Computed values

Calculations on Ba$_{2}$Ag$_{3}$In$_{4}$Al (space group P$\bar{4}$m2) with DFT-r2SCAN yield an average volume of barium atoms by Bader partitioning of 28.3 Å^3, an average volume of silver atoms by Bader partitioning of 26.4 Å^3, an average volume of indium atoms by Bader partitioning of 27.9 Å^3 and an average volume of aluminum atoms by Bader partitioning of 20.5 Å^3.

With r2SCAN+rVV10, we obtain for YAuBi$_{2}$ (space group P4/nmm) a DOS(E$_{F}$) (with SOC) of 0.31 per eV per atom.

With r2SCAN+rVV10 shifted to the HSE06 gap, we obtain for C18H18AuN6NaO2S6 (space group P-1) a n(0) of 2.03, an electronic contribution to the dielectric constant of 4.11, a refractive index n (λ = 589 nm) of 2.30, a double refraction at long wavelengths of 0.823, an optical anisotropy Δn (589 nm) of 1.345 and an optical absorption edge at 1 μm⁻¹ (direct transitions only) of 2.37 eV.

With r2SCAN+rVV10, we obtain for Al$_{2}$SnSe$_{4}$ (space group Cccm) a shortest Al–Se bond length of 2.38 Å and a shortest Sn–Se bond length of 3.16 Å.

With DFT-r2SCAN, we obtain for SrYNi$_{2}$Si$_{4}$ (space group Amm2) a reflectance at 450 nm of 41 %, a reflectance at 550 nm of 42 %, a reflectance at 633 nm of 44 % and a reflectance at 650 nm of 43 %.

With r2SCAN+rVV10, we obtain for Tl$_{2}$InPuCl$_{8}$ (space group P2/m) a net magnetization of 0.4 μB per atom.

Calculations on Ba$_{2}$Zn(P$_{3}$O$_{9}$)$_{2}$(O$_{2}$)$_{5}$ (space group C2/c) with DFT-r2SCAN yield a fully spin-polarised energy range at the top of the valence band of 0.00 eV and an opposite-spin conduction band edge above the CBM of 3.15 eV.

Calculations on Ca$_{3}$Cu$_{2}$Au$_{4}$ (space group C2/m) with DFT-r2SCAN yield a second-order elastic constant C$_{44}$ of 18.2 GPa, a second-order elastic constant C$_{55}$ of 25.8 GPa, a second-order elastic constant C$_{66}$ of 26.5 GPa, a second-order elastic constant C$_{15}$ of -5.2 GPa, a second-order elastic constant C$_{25}$ of -16.3 GPa and a second-order elastic constant C$_{35}$ of -10.8 GPa.

Calculations on BaSr$_{2}$Au$_{6}$ (space group P6/mmm) with DFT-r2SCAN yield a closest Au–Au contact distance of 2.72 Å, a shortest Sr–Au bond length of 3.41 Å and a shortest Ba–Au bond length of 3.43 Å.

With DFT-r2SCAN, we obtain for La$_{2}$Pt$_{4}$CuSn$_{3}$ (space group P$\bar{4}$m2) a product of resistivity and electron mean free path along the least favourable axis of 41.6 ×10⁻¹⁶ Ω m².

Calculations on KGd(CO3)F2 (space group Fddd) with DFT-r2SCAN yield an average volume of potassium atoms by Bader partitioning of 18.7 Å^3, an average volume of gadolinium atoms by Bader partitioning of 13.8 Å^3, an average volume of carbon atoms by Bader partitioning of 2.9 Å^3, an average volume of oxygen atoms by Bader partitioning of 14.3 Å^3 and an average volume of fluorine atoms by Bader partitioning of 14.0 Å^3.

With DFT-r2SCAN, we obtain for CaFeZr2N4 (space group Cmcm) a V$_{zz}$ at the Ca nucleus of 2.05 ×10²¹ V/m², a η$_{Q}$(Ca) of 0.60, a magnitude of the Ca quadrupole coupling constant of 2.02 MHz, a highest NQR transition frequency for Ca of 0.417 MHz, a V$_{zz}$ at the Fe nucleus of 4.14 ×10²¹ V/m² and a η$_{Q}$(Fe) of 0.68.